Computed values

DFT-r2SCAN run on K₃BaNb₄O₁₂ (Im-3m) finished: total magnetic moment per atom = 0.00 μ_B/atom
r2SCAN+rVV10 run on InC₂ (P-3) finished: total magnetic moment per atom = 0.00 μ_B/atom